Compound & Space group & System & Functional & Remark & Result \\
\hline
gas-phase reaction CH2C(OH)CHCO → CH2C(CH)OH + CO & - & - & a collision-limit estimate on PBE0-D3(BJ) with Lindemann falloff & not checked against measurements; a species has a lower, rearranged form; the products need a change of spin & log10 of the upper limit to the rate constant in s⁻¹ at 300 °C in 100 Pa of N₂ -9.3 \\
layer of Al adatoms on the Al-terminated (100) surface of RuAl & - & slab area 1.07 × 10⁻¹⁴ cm² per cell & r²SCAN+rVV10//rev-vdW-DF2 & not checked against measurements; at best metastable in rev-vdW-DF2 & E_form per adsorbate (mean, 14.9 nm⁻², μ_Al = bulk Al) 0.05 eV; E_form per adsorbate (mean, 16.7 nm⁻², μ_Al = bulk Al) 0.16 eV \\
zinc-blende SiGe & F-43m & Ga on Si's site next to a vacancy of Si, an ordered alloy, net spin 1 μB at charge -2 and 0 μB at charge -3 & DD-r²SCAN & the same atoms are lower as another defect; the pair isn't bound at some charges & trap level Et − Ev (3-/2-) 1.04 eV; trap depth Ec − Et (3-/2-) 0.06 eV \\
Al₀.₇₅Sc₀.₂₅N:La (8.33 cat%), layered hexagonal structure with the layers fixed flat & - & zero pressure, one Al₃₂Sc₁₂La₄N₄₈ SQS & r²SCAN+rVV10 & - & mean Bader net atomic charge on aluminum 2.50 e; mean Bader net atomic charge on lanthanum 1.77 e; mean Bader net atomic charge on scandium 1.88 e; mean Bader net atomic charge on nitrogen -2.28 e \\
solid Ga2(C4H11N2)2(Me)4 (C4H11N2 has SMILES CC(C)(C)N[NH-]) & - & molecular crystal, space group Pca21, 4 formula units per primitive cell, an ordered model of a disordered crystal & rev-vdW-DF2 & - & density 1.396 g/cm³; smallest lattice constant 6.364 Å; length of the second-longest crystallographic axis 11.586 Å; maximum cell length 24.127 Å \\
aqueous conversion of [MoO3(H2SiO4)]²⁻ (tetrahedral, singlet, ligand bound by 1 O, protonated at O ×2) to [MoO3(H3SiO4)(OH)]²⁻ (trigonal bipyramidal, singlet, ligand bound by 1 O, protonated at O ×3) & - & balanced by liquid water; ligand, in any protonation state: silicate & ωB97M-V/SMD//B3LYP-D4 with no outer waters & not checked against measurements & ΔG°(25 °C) 12.1 kJ mol⁻¹ \\
bare copper(111) & - & reaction Hhfac → hfac* + H* (by O-H scission; Hhfac = hexafluoroacetylacetone (enol)), 0.88 nm² of surface per supercell & r²SCAN+rVV10 & - & dTS(O–H) of the bond cleaved in the reaction 1.29 Å; lower bound for the imaginary normal-mode frequency of the first-order saddle point 1255 1/cm; ZPE correction to ETS (reference: separated reactants) -0.24 eV \\
non-crystalline In–Ga–Zn oxide with [In]:[Ga]:[Zn] = 2:1:3 & - & Zn atom (bonded to 4 O and 1 H; to 4 O without the defect; 1.86 Å from the defect) at interstitial H (charge -1; as H on metal; nearest metals Zn at 1.6 Å, Zn at 1.9 Å, Zn at 2.8 Å, Zn at 3.0 Å and In at 3.1 Å) & DFT (r2SCAN) & not checked against measurements; a learned potential made the glass; the structure isn't a minimum in HSE06; usually not the lowest form at this charge; without the cell's charged background, about 0.2 eV higher per unit of positive charge; with the core hole its sign may differ & initial-state ΔBE(Zn 1s) vs. the Zn mean in the defect-free film 0.14 eV; initial-state Zn 1s core-level shift (CLS) from the same atom's binding energy in the pristine structure 0.27 eV \\
cubic Ge & Fd-3m & vanadium on a germanium site at a coherent twin boundary (CTB) on (111), q = +1, with respect to the same defect in the bulk & r²SCAN (VASP) & not checked against measurements; the charge may not stay on the guest & E_seg (hexagonal stacking, 1.2 Å from the fault midplane) 0.011 eV; segregation energy in a cubic-stacked layer 2.1 Å from the fault centre -0.016 eV; segregation energy in a cubic-stacked layer 4.5 Å from the fault centre 0.005 eV; segregation energy in a cubic-stacked layer 5.3 Å from the fault centre 0.006 eV \\
amorphous In-Ga oxide (In:Ga = 1:5) & - & Ga atom (bonded to 4 O at 1.85 to 1.89 Å) (the higher in coupling of 2 such), defect-free, quenched sample 2 & r²SCAN with semicore states & such values missed their lab check; a learned potential made the glass & quadrupole interaction constant C_Q of the ⁷¹Ga nucleus 22.8 MHz \\
non-crystalline In–Ga–Zn oxide with [In]:[Ga]:[Zn] = 1:3:2 & - & Ga atom (bonded to 4 O at 1.81 to 1.89 Å) (the lower in coupling of 2 such), defect-free, melt-quenched sample 4 & HSE06 on r²SCAN geometries & such values missed their lab check; a learned potential made the glass; the sign means little, as η is near 1 & quadrupole interaction constant C_Q of the ⁷¹Ga nucleus 14.4 MHz \\
AlN(0001), with NH2 on three in four of the top Al atoms and NH3 on the rest, carrying the product of N-H* + RuO4 → N-RuO3(OH)* & - & reaction RuO3(OH)* + H2 → (RuO3(OH)·H2)* (with its H-H bond parted), 10 Pa gas pressure, 1.00 nm² cell & transition-state theory on r²SCAN+rVV10 & not checked against measurements; a higher saddle may lie on the way; a structure isn't fully relaxed; the polar slab has an unscreened field; the reference surface relaxed to a lower form; the surface rearranged as it relaxed & log10(k_rev/s⁻¹) at 250 °C -13.6 \\
tetragonal ZrCuSiP & P4/nmm & r2SCAN-relaxed structure & HSE06 + Boltzmann transport with a constant mean free path & the same calculation in r2SCAN missed its lab check; so anisotropic that a polycrystal's value can lie far from the mean & single-band carrier concentration at 295 K from the absolute value of the mean RH 0.674 ×10²² cm⁻³; Hall mobility μH at 295 K per nanometer of mean free path 2.77 cm2/V·s \\
Cl2 adsorbed on amorphous Al2O3 with 7.2 OH per nm² & - & coverage 0.90 per nm², intact & rev-vdW-DF2//r²SCAN+rVV10 & not checked against measurements; one small patch, and a learned potential made the glass; the surface is metastable, as it has a lower form & adsorption energy E_ads (negative = exothermic) -0.62 eV \\
amorphous Si3N4 with 4.3 NH2 and 4.3 NH per nm² & - & reaction NH2* + HexSH → C6H13S* + NH3 (HexSH = hexanethiol), 1.16 nm² cell & HSE06-D3(BJ)//r²SCAN+rVV10 & r2SCAN+rVV10 missed its lab check on barriers; a higher saddle may lie on the way; its edge-sharing tetrahedra may be unusually reactive; one patch of a glass that a learned potential made; the slab has a lower form & barrier height measured from the adsorbed state 0.98 eV; apparent activation energy relative to the separated reactants -0.04 eV \\
aqueous conversion of [VO(C3H2O4)(OH)(H2O)2] (distorted octahedral, singlet, ligand bound by 2 carboxyl O) to [VO2(C3H3O4)(H2O)2] (trigonal bipyramidal, singlet, ligand bound by 1 carboxyl O, protonated at carboxyl O) & - & balanced by liquid water; ligand, in any protonation state: malonate & ωB97M-V/SMD//B3LYP-D4 with no outer waters & not checked against measurements & ΔG°(25 °C) 4.2 kJ mol⁻¹ \\